Calculated properties

Pb3STeSe [C2/m]; HISS; mixing energy relative to Pb3STe2 and Pb3SSe2 in the P-3m1 structure: 15.03 meV per atom
V4CuTe8 [F-43m]; r2SCAN meta-GGA; formation enthalpy: -0.46 eV per atom